Simulation summary

* Ta3HfC4 (space group #221): PET-OMat-S (machine-learned potential) (remark: without LO-TO splitting) ω_max(Γ) 631 cm-1